[CAM-B3LYP] LuGe2NbO8 [I-4]: calculated smallest direct gap = 7.812 eV, shear modulus (Hill average) = 96.38 GPa, Young's modulus (Hill average) = 252.9 GPa, elastic constant C11 = 426.9 GPa, elastic constant C12 = 180.9 GPa, elastic constant C13 = 139.7 GPa
[PET-OMat-S (machine-learned potential)] CrAg3Te4 [P-43m]: volume = 35.1 Å³/atom
[PBE0] Cd2Zr3O8 [C2/m]: calculated smallest direct gap = 5.694 eV, shear modulus (Hill average) = 36.52 GPa, Young's modulus (Hill average) = 99.81 GPa, Poisson's ratio (Hill average) = 0.366, longitudinal speed of sound in a polycrystal = 5.537 km/s, transverse speed of sound in a polycrystal = 2.543 km/s
[DFT-PBEsol] Ga3Al2P3Sb2 [Imm2]: lowest optical phonon at the zone centre (negative if imaginary) = 45.97 cm⁻¹
[DFT-r2SCAN] RuIr2Ag [P3m1] (remark: without LO-TO splitting): highest zone-center phonon frequency = 238 cm-1
[rVV10] SnGe3O6 [R3], under an applied pressure of 0.5 GPa: lowest optical phonon at the zone centre (negative if imaginary) = 123.2 cm⁻¹
[DFT-r2SCAN] AlSiCN [P3m1], under an applied pressure of 4 GPa: lattice constant a = 3.072 Å, lattice constant c = 4.987 Å, density = 3.304 g/cm³, mean distance to the nearest neighbour = 1.836 Å, shortest distance from Si to its first shell of neighbours = 1.800 Å, longest distance from Si to its first shell of neighbours = 1.859 Å
[DFT-r2SCAN] Bi2PbSnO6 [R-3]: lowest optical phonon at the zone centre (negative if imaginary) = 58.35 cm⁻¹, mean lattice thermal conductivity at 300 K = 1.684 W/(m K), lattice thermal conductivity across the c axis at 300 K = 1.794 W/(m K), lattice thermal conductivity along the c axis at 300 K = 1.464 W/(m K), mean lattice thermal conductivity at 300 K with a single isotope of each element = 1.685 W/(m K)
[DFT-r2SCAN] orthorhombic perovskite BiInO3 [Pna2_1], biaxially strained by +1% in the (010) plane: calculated band gap = 3.48 eV
[DFT-PBEsol] In3Ga2Al2P7 [I-4m2]: lowest optical phonon at the zone centre (negative if imaginary) = 48.54 cm⁻¹
[r2SCAN+SOC] SrIn2I4 [C2/m]: calculated smallest direct gap = 2.714 eV
[DFT-r2SCAN] Ba4PoTe3 [Pm-3m], biaxially strained by +1.6% in the (001) plane (remark: without LO-TO splitting): highest zone-center phonon frequency = 99 cm-1